ordered W0.75Mo0.25Cr (space group P4/mmm)
functional: r2SCAN
mean Bader atomic volume of tungsten: 16.7 Å3
mean Bader atomic volume of molybdenum: 15.7 Å3
mean Bader atomic volume of chromium: 10.9 Å3

NpSb3S6 (space group P21/m)
functional: r2SCAN+rVV10
mean Bader atomic volume of neptunium: 19.9 Å3
mean Bader atomic volume of antimony: 23.3 Å3
mean Bader atomic volume of sulfur: 26.4 Å3